{"compound": "Al3PdMn2", "space_group": "P4/mmm", "system": "magnetic moments reversed on every other (110) plane", "method": "DFT-PBEsol", "total magnetic moment per atom [μB per atom]": 0.00}
{"compound": "Cd2SeO", "space_group": "P-4m2", "method": "DFT-HSE06", "remark": "doubtful", "hole eff. mass (directional harmonic avg.) [m₀]": 0.852}